Computed values

At the r2SCAN+rVV10 on rescaled r2SCAN geometries level, the V_N–Cl complex in HfN [Fm-3m, #225] (Cl coordinated by 6 Hf and 12 N) (remark: not checked against measurements; the small cell strains the interstitial, raising its energy) shows a binding energy of interstitial Cl to the vacancy (positive if they attract, without zero-point energy) of 5.38 eV and a binding energy of interstitial Cl to the vacancy (positive if they attract, with zero-point energy from r2SCAN) of 5.38 eV.

At the PBEsol on rescaled r2SCAN geometries level, the V_Ti–Cl complex in AlTi2C [P63/mmc, #194] (3-fold Ti-coordinated Cl, one Al atom transferred from the Al to the Ti sublattice) (remark: not checked against measurements; the lone vacancy reconstructs, with one Al atom moved from its own site to a site of Ti) shows a binding energy of interstitial Cl to the vacancy (positive if they attract, without zero-point energy) of 3.58 eV and a binding energy of interstitial Cl to the vacancy (positive if they attract, with zero-point energy from r2SCAN) of 3.59 eV.